Computed values

ordered Sc0.25In0.375Al0.375N (Cmm2)
functional: LDA
E_f: -1.31 eV atom⁻¹

B2 MgAg
functional: PBE+SOC
N(E) within ~0.2 eV of E_F: 0.277 states/eV per atom
Fermi velocity averaged over the Fermi surface: 12.67 10⁵ m/s

ordered In0.5Ga0.5As (Cm)
functional: r2SCAN
cell volume per atom: 25.6 Å³ per atom

ordered Ni2Ge0.5Si0.5 (P-6m2), at 6 GPa
functional: PBE
cell volume per atom: 11.1 Å³ per atom